Computed values

compound	space group	case	functional	remark	result
NH-decorated O vacancy near the interface of amorphous SiO₂ on a MoS₂ monolayer	-	a-SiO₂ side of interface 1, d = 1.8 Å	HISS	one site in one model; not checked against measurements	binding energy (positive if bound) relative to a free NH radical (charge 0 before and after) 6.87 eV; binding energy (positive if bound) relative to a free NH radical (Fermi level at mid-gap of monolayer MoS2) 6.87 eV; binding energy (positive if bound) relative to a free NH radical (Fermi level at the CBM of monolayer MoS2) 6.87 eV
bare α-quartz SiO₂(0001) with a siloxane-bridged termination	-	band of the symmetric C-H stretch of CH3 bonded to N (2 modes per cell) at the reacting site after the step SiMe3(NMe2) → SiMe3* + NMe2*, 1.4 nm² supercell	r2SCAN+rVV10	the product may have lower forms	mean length of the stretching bonds 1.098 Å; Cartesian force constant between the bond's two atoms (along the bond) 28.3 eV/Å²
splitting of surface-bound AlCl₃ into adsorbed AlCl₂ and one chlorine adatom on the aluminum-terminated (110) face of Al₃Ta precovered with 15.1 fluorine atoms per square nanometer	-	in-plane cell area 1.4 nm²	optB88-vdW//rev-vdW-DF2	the same calculation in rev-vdW-DF2 missed its lab check on clean surfaces' barriers; the surface itself rearranges; counts from the reactant's rearranged layer; the search may have missed a lower arrangement of the layer; may include a further rebuilding of the surface; it binds differently on the clean surface	energy of the transition state less that on the clean surface, both relative to the gas 0.28 eV
cubic GaAs	F-43m	zinc interstitial at the As-core Lomer edge dislocation, Burgers vector 1/2⟨110⟩, line along ⟨110⟩, glide plane (001), core structure: 5/7 ring, one defect per 16.0 Å of line	r2SCAN	this method missed its lab check in Si; may be much too strong, as the cell's other dislocations add to the shear; the crystal between the cell's cores is strongly sheared	binding energy to the dislocation (positive if they attract, Fermi level 0.24 eV above the valence band) 0.80 eV; binding energy to the dislocation (positive if they attract, Fermi level 0.37 eV above the valence band) 1.06 eV
bare (0001) surface of β-Si₃N₄ in a reconstructed form	-	one impact of a neutral 25 eV N atom, at normal incidence, lateral offsets 1.78 Å from N (0.8 Å down from the top) and 0.46 Å from Si (1.9 Å down from the top), surface at 0 K, at F_max on the projectile	RPBE on r2SCAN geometries	not checked against measurements; one trajectory, not a mean	potential energy (relative to the slab at rest and the projectile far away) 16.19 eV
the reaction NHNH* → NHN* + H* on Ir(100)	-	-	r2SCAN+rVV10//rev-vdW-DF2	not checked against measurements	reaction energy (each species adsorbed separately) 0.09 eV
Co	Fm-3m	A step (close-packed, with a square microfacet) on the (111) surface, unreconstructed, one layer high, from the vicinal (335) surface with terraces 7.8 Å wide	r2SCAN+rVV10 on rescaled PBEsol geometries	this method missed its lab check	step formation energy per period 423 meV; step formation energy per length 170.8 meV/Å
pristine Au(111)	-	ordered monolayer of the phosphonic acid C6H2F5O3P (R-PO(OH)2 → RPO3H* + ½ H2, R = pentafluorophenyl), surface density 3.92 molecules per nm², 2 in each cell	r2SCAN+rVV10 on rev-vdW-DF2 geometries	this kind of calculation missed its lab check; such changes were mostly too negative; without the herringbone reconstruction	change in work function on coating 0.68 eV
gas-phase ligand-exchange reaction PtF₆ + GeH₄ → PtHF₅ + GeH₃F	-	-	ωB97X-D3(BJ)	a species has a lower, rearranged form	Pt-H distance (new bond in the first product) 1.54 Å; Pt-H Mayer bond order (new bond in the first product) 0.87; Hirshfeld charge on the Pt in the first product 0.90 e
bare Mo(110) surface	-	band of the C-H stretch of CH3 bonded to C (the lower in wavenumber of 2 such; 2 modes per cell) at the reacting site after the step SiH3(NiPr2) → SiH3* + NiPr2*, 1.1 nm² supercell	rev-vdW-DF2	not checked against measurements; the product may have lower forms	infrared intensity (per cell, field normal to the surface) 4.4 km/mol
regular Si-Si bond with added NH near the interface of Si4O5N2 on Si(001)	-	a-Si₄O₅N₂ side of interface 2, d = 0.1 Å	r2SCAN	one site in one model; the passivant doesn't stay bonded at the defect; the defect moves or rebonds away from this site; this method missed its lab check	N-H bond length (charge state 0) 1.017 Å; harmonic N-H stretch wavenumber (charge state 0) 3460 cm-1; anharmonic N-H stretch wavenumber (charge state 0) 3302 cm-1; harmonic N-D stretch wavenumber (charge state 0) 2529 cm-1; anharmonic N-D stretch wavenumber (charge state 0) 2443 cm-1
amorphous GaZnO_x (Ga/Zn = 2/1)	-	Ga atom (bonded to 4 O; 3.51 Å from the defect) at an O vacancy (charge 0; the missing O was bonded to 2 Ga and 1 Zn; nearest metals Ga at 1.7 Å, Zn at 1.7 Å, Ga at 2.4 Å, Ga at 3.2 Å and Ga at 3.5 Å)	r2SCAN	not checked against measurements; a learned potential made the glass; with the core hole its sign may differ	initial-state Ga 1s binding-energy shift (relative to its element's mean in the defect-free film) 0.14 eV; initial-state Ga 1s binding-energy shift (relative to the same atom without the defect) 0.12 eV
the gas-phase dissociation Mn(EtCp)(OH)⁻ → Mn(EtCp) + OH⁻	-	-	ωB97M-V//ωB97X-D3(BJ)	not checked against measurements; spin-contaminated	dissociation energy at 0 K 2.98 eV
4H-SiC	P6₃mc	gold in an interstitial position (Auᵢ), 4H polytype, charge 0, spin 1/2, about C1 symmetry, nucleus: Si with 2 C at 1.79 to 1.83 Å, 1 Au at 2.15 Å and 2 Si at 2.45 to 2.49 Å, with the most spin	r2SCAN on HSE06 geometries	this charge is never the stable one; the isotropic part lacks core polarization	isotropic ²⁹Si hyperfine coupling a -427 MHz; axial ²⁹Si hyperfine coupling b (A∥ = a + 2b) -48.9 MHz
amorphous InZnO_x (In/Zn = 2/1)	-	O atom (bonded to 4 In; 2.98 Å from the defect) at interstitial H (charge +1; as a hydroxyl; nearest metals In at 2.6 Å, In at 2.7 Å, In at 2.8 Å, In at 2.9 Å and In at 3.0 Å)	LAK on r2SCAN geometries	such values missed their lab check; a learned potential made the glass	quadrupole coupling C_Q of ¹⁷O -1.21 MHz
surface reaction SiH₂Cl₂_ad → SiHCl₂_ad + H_ad on Si-terminated Mo₃Si(110) in the presence of 8.9 coadsorbed Cl per nm²	-	1.35 nm² surface supercell	RPBE//rev-vdW-DF2	not checked against measurements; it may split as it lands; the layer rearranges into a higher form than its reference, and a lower one may exist	reaction energy (each species adsorbed separately) 2.18 eV
amorphous GaZnO_x (Ga/Zn = 5/1)	-	O atom (neighbours Ga at 1.89 Å (which has 4 O), Ga at 1.91 Å (5 O), Ga at 2.05 Å (5 O); 2.55 Å from the defect) at an O vacancy (charge +2; the missing O was bonded to 3 Ga and 1 Zn; nearest metals Ga at 1.9 Å, Ga at 2.3 Å, Zn at 2.5 Å, Ga at 2.8 Å and Ga at 3.0 Å), broadening width 1 eV, energies corrected to reproduce the experimental peak in ZnO	r2SCAN with a full core hole	such values missed their lab check; a learned potential made the glass; includes a lasting rearrangement of the glass	onset of the O K-edge absorption (where the cross-section reaches 0.25 Mb) 532.59 eV; centroid of the O K-edge absorption (over 528 to 548 eV) 538.47 eV; peak energy of the O K-edge absorption (1st of 3 peaks) 534.3 eV; peak energy of the O K-edge absorption (2nd of 3 peaks) 536.6 eV; peak energy of the O K-edge absorption (3rd of 3 peaks) 547.0 eV
monoclinic HfO₂	-	carbon at the oxygen position neighboring magnesium at the hafnium position (C_O–Mg_Hf), charge -1, spin 1/2, on the O site with 3 Hf at a mean 2.08 Å, about C1 symmetry, nucleus: O with 4 Hf at 2.15 to 2.22 Å, 2.65 Å from the atom with the most spin	HSE06	this charge is never the stable one; the sign means little, as η is near 1	quadrupole coupling eQVzz/h of ¹⁷O 0.94 MHz; field-gradient asymmetry η 0.98
tetragonal SrTiO3	I4/mcm	Pt on Ti's site, net spin 1 μB at charge +1 and 0 μB at charge 0	HSE06	depends on the cell's size; may include a distortion of the host itself; such values missed their lab check	emission width at 0 K (electron capture at charge +1) 0.54 eV
anatase TiO2 with 1 Dy for Ti and 1 Ta for Ti in 16 formula units	-	lowest arrangement found, stress-free, space group P1	PBEsol	not checked against measurements; 4f levels left out	calculated band gap 2.2 eV
clean Ge(100)-p(2×2) with buckled dimers	-	Si atom (in Cl2Si; bonded to 2 Cl, and to 2 Ge of the surface) of the adsorbed product of the step SiCl3* → SiCl2* + Cl* (earlier: Si2Cl6 dissociates at its bond to SiCl3; SiCl3 = trichlorosilyl), surface coverage 0.78 nm⁻²	PBEsol ΔSCF on r2SCAN+rVV10 geometries	not checked against measurements; the product may have lower forms	core-level Si 2p3/2 binding-energy shift (relative to Si bonded to 3 Cl and Si in gaseous Si2Cl6) -3.24 eV
Si–O scission by H₂F₃⁻(aq) in Si(OH)₃-OPO(OH)₂ (PSG cluster model)	-	extra explicit waters: 3, etchant: 1 M, mechanism: associative	ωB97M-V/C-PCM//B3LYP-D4	this method missed its lab check; the change with temperature is unreliable	log10 of the Eyring rate per bond in s⁻¹ (80 °C, 1 mol/L of etchant) 6.6
amorphous In-Ga-Zn oxide (In:Ga:Zn = 10:1:1)	-	In atom (bonded to 6 O; 2.89 Å from the defect) at interstitial H (charge -1; as a hydroxyl; nearest metals In at 2.6 Å, In at 2.6 Å, In at 2.8 Å, In at 2.9 Å and Zn at 2.9 Å)	r2SCAN	not checked against measurements; a learned potential made the glass; metals trap two of the electrons, and in HSE06 such forms are almost never as stable as charge +1; includes a lasting rearrangement of the glass; without the cell's charged background, about 0.2 eV higher per unit of positive charge; with the core hole its sign may differ	initial-state In 1s binding-energy shift (relative to its element's mean in the defect-free film) -0.35 eV; initial-state In 1s binding-energy shift (relative to the same atom without the defect) -0.10 eV
unmodified (001) face of monoclinic-phase WO₃	-	etch step CF4(g) → CF3 (on 1 O) + F (on 1 W) (CF4 breaking its C-F bond), surface unit cell of 1.08 nm²	transition-state theory on HSE06-D3(BJ)//r2SCAN+rVV10	not checked against measurements; a lower path may exist	log10 of the rate of crossing the barrier in s⁻¹ (from the gas at 1 Torr, per free site, 25 °C) -46.7; log10 of the rate of crossing the barrier in s⁻¹ (from the gas at 1 Torr, per free site, 250 °C) -25.9; log10 of the rate of crossing the barrier in s⁻¹ (from the gas at 1 Torr, per free site, 600 °C) -14.6; log10 of the rate constant of crossing the barrier in s⁻¹ (from the adsorbed state, 25 °C) -39.7; log10 of the rate constant of crossing the barrier in s⁻¹ (from the adsorbed state, 250 °C) -17.5; log10 of the rate constant of crossing the barrier in s⁻¹ (from the adsorbed state, 600 °C) -5.7
single nickel adatom on copper (110) subjected to 3% in-plane biaxial compression	-	-	r2SCAN+rVV10	-	distance to the nearest Cu atom (at the easiest hop's saddle) 2.28 Å; height above the clean surface's outermost atom (at the easiest hop's saddle) 0.83 Å; Bader charge (at the easiest hop's saddle) -0.10 e; magnitude of its Hirshfeld spin moment (at the easiest hop's saddle) 0.25 μB
interstitial H near the interface of SiO2 on relaxed Si0.75Ge0.25(001)	-	0.2 Å into the Si0.75Ge0.25 from interface 1, bonded to 2 Si at charge +1, bonded to 1 Si at charge -1, Fermi level at the VBM of Si0.75Ge0.25, against H2 molecules	HISS	one site in one model; its depth differs with its charge; not checked against measurements	formation energy (charge -1) 2.26 eV
near-interface H interstitial at coherently strained In₀.₅Ga₀.₅P on GaAs(001)	-	5.3 Å into In₀.₅Ga₀.₅P from interface 1, charge +1 configuration bonded to 1 P, charge -1 configuration bonded to 1 Ga	HISS	one site in one model; its depth differs with its charge; the same calculation in HSE06 missed its lab check	transition level above valence band of GaAs (+1/-1) 1.08 eV
diffusion of hydrogen along the Σ3 (112)[1-10] symmetrical tilt grain boundary in face-centered cubic aluminum	-	-	r2SCAN	this method missed its lab check	migration barrier of the interstitial H (along [1-10]) 0.13 eV; migration barrier of the interstitial H (along [11-1]) 0.29 eV
Zn-Ge codoped zincblende AlN with 12.5% and 12.5% of the cations replaced, respectively	-	fully relaxed, single Al₃₆Zn₆Ge₆N₄₈ SQS	r2SCAN+rVV10	-	volume per cation site 21.25 Å³
subsurface interstitial O under the N-terminated ε-TaN(10-11) surface	-	the most weakly bound atom of an adsorbed layer of 9.5 O atoms/nm² (8 per cell), with the others left on the surface, most stable site up to 2.15 Å deep	r2SCAN+rVV10 on rescaled rev-vdW-DF2 geometries	the same calculation in rev-vdW-DF2 missed its lab check on pure metals; the layer reconstructs the surface, and other reconstructions may be lower; a whole plane shifted sideways, so it may depend on the slab's size; reference state: metastable, as a structure with a displaced host atom lies lower	energy relative to O on the surface 0.17 eV
rearranged form of bare monoclinic ZrO2(001), after replacing 0.9 O per nm² by S	-	surface unit cell of 1.07 nm²	r2SCAN+rVV10	-	highest occupied level of the slab's upper half (relative to vacuum) -7.09 eV; lowest unoccupied level of the slab's upper half (relative to vacuum) -3.70 eV
monoclinic HfO₂ (P21/c) alloyed with Mg and W at 3.12% and 3.12% of the metal sites, respectively	-	fully relaxed, single Hf₃₀MgWO₆₄ SQS	r2SCAN	-	mean static permittivity (at fixed strain) 18.2; lowest principal static permittivity (at fixed strain) 14.9; middle principal static permittivity (at fixed strain) 18.9; highest principal static permittivity (at fixed strain) 20.8